r2SCAN predicts that La2AgAlS5 (Cmc2_1) (remark: signs depend on the cell's orientation) has an electrons' part of the Pockels coefficient (r23) of 0.71 pm/V, an electrons' part of the Pockels coefficient (r42) of 0.71 pm/V, an electrons' part of the Pockels coefficient (r33) of -0.01 pm/V, an electrons' part of the Pockels coefficient (r13) of -0.05 pm/V and an electrons' part of the Pockels coefficient (r51) of -0.05 pm/V.
r2SCAN gives CsNa2Be6(BO3)5 (C2) (remark: signs depend on the cell's orientation) an electrons' part of the Pockels coefficient (r22) of -0.44 pm/V, an electrons' part of the Pockels coefficient (r43) of 0.31 pm/V, an electrons' part of the Pockels coefficient (r32) of 0.29 pm/V, an electrons' part of the Pockels coefficient (r61) of -0.01 pm/V, an electrons' part of the Pockels coefficient (r63) of 0.14 pm/V and an electrons' part of the Pockels coefficient (r52) of 0.13 pm/V.